Simulation summary

Crystal, Symmetry, System, Functional, Remark, Result
tungsten substituting for gallium together with added hydrogen near the amorphous SiO2/amorphous InGaZnO4 interface, -, "d_int = 2.7 Å (in a-InGaZnO4, from interface #1)", TASK, one site in one model; a metastable level in HSE06; the glass itself may hold the carrier; includes a wider rearrangement of the stack; the same calculation in HSE06 missed its lab check, "E(+2/+1) − E_V, with E_V of amorphous InGaZnO4 1.88 eV"
a free-standing (001) film of 6 cation layers cut from tetragonal (P42/nmc) ZrO2, -, "indexed on a 3.6 × 3.6 × 5.2 Å cell, in-plane lattice relaxed, with areas as cut, bare", HSE06 on r2SCAN+rVV10 geometries, "not checked against measurements; the film left that phase as it relaxed, and what it became depends on the search", "surface excess energy per unit area relative to the parent crystal, averaged over both sides 0.847 J/m^2; total energy relative to the bulk m-phase (P21/c) 323.0 meV per cation; size of the vacuum-level shift from one face to the other 0.00 eV"
reaction cyclo[C(CC)CCCHCHCH]* → cyclo[C(C)CCCHCHCH]* + C* on Ru(10-15), -, -, rev-vdW-DF2, this method missed its lab check, activation energy from the adsorbed reactant 1.47 eV
cubic GaAs, -, "(Va_Ga–N_As) defect complex, spin-1/2 center with charge -2 and roughly C1 symmetry", DD-PBE0 on HSE06 geometries, -, net unpaired spin on all arsenic atoms combined 0.83 electrons; net unpaired spin on all gallium atoms combined 0.17 electrons; net unpaired spin on all nitrogen atoms combined 0.00 electrons
H interstitial in amorphous InGaZnO4 (cooling rate 3 K/ps), -, -, HISS, a learned potential made the glass; not checked against measurements, "standard deviation among samples of the +1/-1 charge-state transition level, taking the energetically most favourable site for each charge and only hydridic H at charge -1 0.14 eV"
SO2 adsorbed on α-cristobalite SiO2(101) with 2.4 –OSi(CH3)3 and 2.4 –OH per nm², -, "coverage 0.61 per nm², reacted: CH3SO2 (with CH3 from the surface, on Si)", ωB97M-V//r2SCAN+rVV10, not checked against measurements; one of several forms of this termination; other products may be lower, "energy of reactive adsorption from the gas phase, negative for exothermic adsorption -1.29 eV"
a (111) superlattice of perovskite SrTiO3 and SrZrO3, -, "3 and 1 cation planes in turn, stress-free, space group P-1, pseudocubic axes a ≤ b ≤ c, single domain at 0 K and fixed strain", DFT-PBEsol, the same calculation in r2SCAN+rVV10 missed its lab check; omits the quantum motion that keeps real SrTiO3 non-polar, lowest principal static k-value 169; intermediate principal static dielectric constant 417; static relative permittivity ε_r (maximum principal value) 1610
amorphous Al2O3 with 7.2 OH per nm², -, "benzoic acid adsorbed, 1.11 nm² cell", ωB97M-V//r2SCAN+rVV10, not checked against measurements; includes a surface proton's move; one patch of a glass that a learned potential made; the slab has a lower form, E_ads of the molecule (negative = bound) -1.61 eV
monoclinic ordered Sc0.125Al0.875N, #8, "W_i, atomically ordered alloy", DD-RSH-CAM, "a lower state may be missing; spin-orbit coupling matters here, and is left out; less sure for a partly filled d or f shell; an unsure finite-size correction; this method missed its lab check", ε(5+/6+) − E_v 1.05 eV; E_c − ε(5+/6+) 4.96 eV
amorphous phase of In-Ga-Zn-O with 5:1:6 cation stoichiometry, -, "Zn atom (bonded to 4 O; to 5 O without the defect; 2.36 Å from the defect) at an O vacancy holding one H (charge +1; as H on metal; the missing O was bonded to 1 In and 3 Zn; nearest metals Zn at 1.8 Å, In at 2.1 Å, Zn at 2.4 Å, Zn at 2.4 Å and In at 3.6 Å)", LAK on r2SCAN geometries, such values missed their lab check; a learned potential made the glass, ⁶⁷Zn C_Q 27.2 MHz
monoclinic BiRe2O6, #15, "crystal structure from r²SCAN, cell edges b, c, a in order of increasing length", LAK, -, "ρλ (constant λ, from direction-averaged σ) 30.3 ×10⁻¹⁶ Ω m²"
non-crystalline In-Zn oxide of metal composition In:Zn = 2:1, -, "O atom (bonded to 4 In at 2.11 to 2.29 Å), quenched structure 2, no defects", r2SCAN with semicore states, such values missed their lab check; a learned potential made the glass, ¹⁷O C_Q -1.73 MHz
gaseous RhCp(OH2), -, name: aqua(cyclopentadienyl)rhodium, ωB97M-V//ωB97X-D3(BJ), "the singlet is spin-contaminated, so the true gap is probably about twice this", triplet-to-singlet electronic energy change 0.24 eV
"oxygen interstitial defect in a-In-Ga-O, In/Ga = 1/1", -, "charge 0, as a peroxide ion, with O bonded to Ga at 1.92 Å, Ga at 2.08 Å, In at 2.56 Å, and O bonded to Ga at 2.07 Å, In at 2.12 Å", DFT-r2SCAN, a learned potential made the glass, interatomic distance in the O–O bond 1.519 Å; largest harmonic vibrational wavenumber with only the defect atoms free to move 856 1/cm; average partial charge of that oxygen from Bader analysis -0.71 e
amorphous phase of In-Ga-Zn-O with 1:2:1 cation stoichiometry, -, "O atom (neighbours Ga at 1.84 Å (which has 4 O), Ga at 1.90 Å (4 O), In at 2.13 Å (5 O); 3.38 Å from the defect) at an O vacancy holding one H (charge -1; as H on metal; the missing O was bonded to 3 In and 1 Ga; nearest metals Ga at 2.3 Å, In at 2.3 Å, In at 2.4 Å, In at 2.5 Å and Zn at 3.1 Å)", DFT-r2SCAN, "such values missed their lab check; a learned potential made the glass; it may ionize in a larger cell; metals trap two of the electrons, and in HSE06 such forms are almost never as stable as charge +1; includes a lasting rearrangement of the glass", ¹⁷O C_Q 5.62 MHz; asymmetry η_Q of the quadrupole coupling tensor 0.36
gas-phase reaction Al(CH3CH(CH2)CH3)2(N(CH3)2) → Al(CH3CH(CH2)CH2)(CH3CH(CH2)CH3) + HN(CH3)2, -, -, ωB97M-V//PBE0-D3(BJ), not checked against measurements, Δ_rH(298 K) 189.6 kJ mol⁻¹
Si–N scission reaction between F⁻ and a water-solvated silicon nitride cluster (Si(NH2)2F-NHSiH3), -, "associative pathway, 2 additional explicit waters, etchant concentration 1 mol/L", ωB97M-V/C-PCM//B3LYP-D4, this method missed its lab check, "Gibbs energy of the third reaction intermediate (adduct) minus the summed Gibbs energies of the individual reactants at 25 °C 16.7 kJ mol⁻¹; Gibbs free energy of the fourth intermediate (adduct) relative to the separated reactants at 25 °C 59.6 kJ mol⁻¹; Gibbs energy of the fifth transition state relative to the separated reactants (Si-N breaks and H transfer, 25 °C) 58.9 kJ/mol; G(product complex) − G(separated reactants) at 25 °C -28.4 kJ mol⁻¹"
amorphous Si3N4 with 4.3 NH2 and 4.3 NH per nm², -, "reaction N-[C2H6ClSi]* + Ru(EtCp)2 → N-Ru(EtCp)* + [C2H6ClSi]EtCp (Ru(EtCp)2 = bis(ethylcyclopentadienyl)ruthenium) at a full inhibitor layer of dichlorodimethylsilane (bound by SiMe2Cl2 + H* → SiC2H6Cl* + HCl; 2.6 per nm²), less one molecule per cell,, 1.16 nm² cell, gas at 10 Pa", transition-state theory on r2SCAN+rVV10, "not checked against measurements; from a constrained structure, not a true saddle; its edge-sharing tetrahedra may be unusually reactive; one patch of a glass that a learned potential made; the final products' energy is unknown; the slab has a lower form; with estimated vibrations", "log₁₀ of the net reaction rate per surface site (s⁻¹) at 150 °C, side reactions ignored -62.3; log₁₀ of the net reaction rate per surface site (s⁻¹) at 250 °C, side reactions ignored -50.7; log₁₀ of the net reaction rate per surface site (s⁻¹) at 350 °C, side reactions ignored -42.8"
bare TiN(100), -, "MoO2Cl2 adsorbed on a full inhibitor layer of butanal (bound by butanal → C4H7O* + ½ H2; 5.6 per nm²), 1.78 nm² cell, gas at 10 Pa", transition-state theory on r2SCAN+rVV10, not checked against measurements; it binds more strongly between the inhibitors; rates may be too high at low temperature; with estimated vibrations, "log₁₀ of the equilibrium fractional surface coverage of the undissociated molecule at 400 °C, reactions excluded -8.9"
COOH_ads → CO2_ads + H_ads on silicon-terminated NiSi2(111), -, -, r2SCAN+rVV10//rev-vdW-DF2, the same calculation in rev-vdW-DF2 missed its lab check, activation energy from the adsorbed reactant 0.81 eV
baddeleyite-type HfO2, -, "S_O, charge +2, on the O site with 3 Hf at 2.04 to 2.14 Å, atom: Hf with 6 O at 2.02 to 2.27 Å and 1 S at 2.49 Å, 2.3 Å from the defect", DFT-r2SCAN, -, ground-state Bader charge of Hf 2.55 e; Δq_Bader(Hf) relative to the pristine bulk -0.10 e
bare Si(001)-2×1, -, "band of the antisymmetric C-H stretch of CH3 bonded to Si (2 modes per cell) at the reacting site after the step SiH3CH3(g) → SiH2CH3* + H* (at neighbouring atoms of two dimers in one row (bare Ge and bare Ge)), cell area 2.4 nm²", DFT-PBEsol, the product may have lower forms, average interatomic distance in the bonds that stretch 1.104 Å
cubic AlSb, #216, "In_Al, defect conc. 1E20/cm³, charge 0", r2SCAN + T-matrix and Boltzmann transport, this method missed its lab check, κ_lat at 300 K with the defects modeled as pure mass disorder 35.4 W/m·K; lattice thermal conductivity at 300 K with defect scattering from force-constant changes only 51.5 W/m·K
"stepped 4H-SiC(000-1) surface with bilayer steps, H-terminated except at the reaction site", -, "reaction PH3(g) → PH2* + H* (dissociative adsorption; PH2 goes to the Si atom and H to the C atom) at an atom of a step's edge and the lower terrace's nearest (bare Si and bare C), 2.62 nm² surface cell", r2SCAN+rVV10, not checked against measurements, adsorption energy before reaction (negative if bound) -1.30 eV; energy of the product relative to the separated reactants -3.62 eV
gas-phase reaction NbCl4(OH) → NbCl4 + OH, -, -, a collision-limit estimate on r2SCAN-D4//PBE0-D3(BJ), not checked against measurements, upper limit of log10 k∞ (k∞ in s⁻¹) at 200 °C -21.3; upper limit of log10 k∞ (k∞ in s⁻¹) at 300 °C -14.6; upper limit of log10 k∞ (k∞ in s⁻¹) at 400 °C -9.8
cubic Cr3Si, #223, "randomly distributed Si vacancies, c = 6.2/100 per lattice site, or 25% relative to Si sites only, static ions, directional average", r2SCAN + Kubo-Greenwood on PBEsol geometries, not checked against measurements; the extrapolation to zero broadening is over 20% unsure, electrical resistivity in the T → 0 limit 50.7 micro-ohm cm; specific residual resistivity of the defects ρ_0/c 8.1 μΩ cm per % of sites
isolated Ne⁰–I⁰ atom pair, -, lowest unrestricted SCF solution located, scalar-relativistic r2SCAN, -, expectation value of S² at a separation of 3 Å 0.76
the reaction H2* → 2 H* on Mo(110) precovered with 2.9 (CH3)3CN per nm², -, 1.75 nm² cell, rev-vdW-DF2, not checked against measurements; an adsorbed state may be short-lived; it may split as it lands, "reaction energy relative to isolated adsorbed species, without coadsorbate interactions -1.16 eV"
"loss of one N atom from adsorbed CH3N to the surface, forming CH3* and N*, on Si-terminated MoSi2(112) in the tetragonal phase", -, -, harmonic transition-state theory on RPBE//rev-vdW-DF2, the surface itself rearranges, "log10 of the site-normalized backward rate constant in s⁻¹ at unit coverages, 300 °C -10.6"
H–Ge(100)(2×1) with one Ge–H bond per dimer atom, -, "gain peak (mostly the antisymmetric C-H stretch of CH2 bonded to C and N) in the infrared difference spectrum (after less before, reacting groups only, field normal to the surface, 20 cm-1 line width) of the step Ge-H* + Hf(NEtMe)4 → Ge-Hf(NEtMe)3* + HNEtMe, cell area 1.3 nm²", r2SCAN+rVV10, "not checked against measurements; this method's intensities are noisy on Si and Ge, and weak ones by twofold or more; the product may have lower forms", height-matched single-line IR intensity gained per simulation cell 26 km/mol
CH3NH2* dissociation to CH3NH* + H* at the (111) surface of nickel, -, -, optB88-vdW//rev-vdW-DF2, the same calculation in rev-vdW-DF2 missed its lab check, activation energy from the adsorbed reactant 1.31 eV; transition-state energy relative to the gas-phase reactant 0.12 eV
borosilicate glass with four B to 15 Si (modelled as Si30B8O72), -, "reaction B-O + H2O → B-OH + H-O of one molecule with one B-O bond, at one 1.37 Å bond picked for a low product, with the attacked B bonded to 3 O, and the leaving O to 2 B at an angle of 130° to the bond", PBE0-D3(BJ) on r2SCAN+rVV10 geometries, the same calculation in r2SCAN+rVV10 missed its lab check on reaction energies; the glass is a bond-switching model, "energy of reaction from the separated gas molecule and glass, negative when energetically favored -0.81 eV"